Computed values

PBE run on FeGeSi [Ima2], spins ferromagnetic (remark: doubtful: it includes the strain energy of another functional's geometry) finished: formation energy = -0.1 eV/atom
rev-vdW-DF2 run on Zr2Si3C3Sn2 [P3m1, No. 156] finished: formation energy = 0.3 eV/atom
SevenNet-0 (machine-learned potential) run on Ge2Sb2S2Te3 [Cm, No. 8] finished: formation energy = -0.1 eV/atom
MACE-MPA-0 (machine-learned potential) run on Ga3Ge2 [P4/mbm, No. 127] finished: formation energy = 0.1 eV/atom
r2SCAN run on chalcopyrite CuAlSe2 [I-42d, No. 122] (remark: doubtful: it includes the strain energy of another functional's geometry) finished: formation energy = -0.8 eV/atom
WC run on In3AlP4 [R3m, No. 160] finished: formation energy = -0.3 eV/atom
PET-OMat-S (machine-learned potential) run on MgCuSe2 [Pmn21] finished: formation energy = -0.6 eV/atom
SevenNet-l3i5 (machine-learned potential) run on NaCuO2 [Cmc21, No. 36] finished: formation energy = -1.0 eV/atom
LDA run on LaSn2Pb [P4/mmm, No. 123] finished: formation energy = -0.6 eV/atom
revTPSS run on Fe2Co2Ni [I4mm, No. 107] (remark: doubtful: it includes the strain energy of another functional's geometry) finished: formation energy = 0.0 eV/atom
WC run on BaSrHf2O6 [Fm-3m, No. 225] (remark: doubtful: it includes the strain energy of another functional's geometry) finished: formation energy = -3.6 eV/atom
PBE+U run on CaNd3Mn4O12 [Pm] finished: formation energy = -2.9 eV/atom
r2SCAN run on Cs2HgPBr6 [P4/mmm] finished: formation energy = -1.1 eV/atom
PBE run on SrCo3Ni2As3 [Cmcm, No. 63] finished: formation energy = -0.4 eV/atom
PBE run on alpha-quartz SiO2 (remark: doubtful: it includes the strain energy of another functional's geometry) finished: formation energy = -2.8 eV/atom [lab value: formation enthalpy -910.94 kJ/mol (alpha quartz)]
MACE-MPA-0 (machine-learned potential) run on NaScTe2 [I4/mcm, No. 140] finished: formation energy = -1.0 eV/atom
PBE run on Ta3Al5 [Pmmm] finished: formation energy = -0.2 eV/atom
PBE run on GeCO4 [F-43m, No. 216] finished: formation energy = -1.0 eV/atom
WC run on SiGe3 [P-4m2, No. 115] finished: formation energy = 0.0 eV/atom
PBE+U run on Sr3CoTaO7 [Aea2, No. 41] finished: formation energy = -2.9 eV/atom
SevenNet-l3i5 (machine-learned potential) run on NaLaIrO4 [I4mm, No. 107] finished: formation energy = -1.8 eV/atom
PBE+U run on MnZn3P2O9 [C2/m, No. 12] finished: formation energy = -2.3 eV/atom
PBE+D3(BJ) run on HfSiS [P4/nmm, No. 129] finished: formation energy = -1.3 eV/atom
PBE+U run on Mg2FeIrO6 [P21/c] finished: formation energy = -2.0 eV/atom